{"formula": "In2Al3N4As", "sg": "R3m, #160", "xc": "PET-OMAD-S (machine-learned potential)", "elastic constant C11 [GPa]": 195.4, "elastic constant C12 [GPa]": 109.3, "elastic constant C13 [GPa]": 35.12, "elastic constant C33 [GPa]": 138.2, "elastic constant C44 [GPa]": -155.7}
{"formula": "LiIrS2", "sg": "P63/mmc, #194", "xc": "PET-OMAD-S (machine-learned potential)", "elastic constant C11 [GPa]": 168.6, "elastic constant C12 [GPa]": 70.72, "elastic constant C13 [GPa]": 39.73, "elastic constant C33 [GPa]": 120.0, "elastic constant C44 [GPa]": -17.77}